1. monoclinic AlSb (Cm): DFT-PBEsol shortest distance between aluminum and a neighbouring atom 2.714 Å